Simulation summary

wurtzite zinc monoxide (P63mc), Sb-for-Zn substitution (SbZn), net charge +3 e | DFT (r2SCAN) | Sb self-force constant along the softest principal axis 32.8 eV/Å² | intermediate principal on-site spring constant k_mid of antimony 39.3 eV/Å² | maximum principal value of the onsite force-constant tensor Φ_ii of the antimony atom 39.3 eV/Å²
c-elemental silicon, Sb on a lattice site (SbSi), net charge +1 e | DFT (r2SCAN) | diagonal element of the isotropic on-site force-constant matrix of Sb 12.9 eV/Å²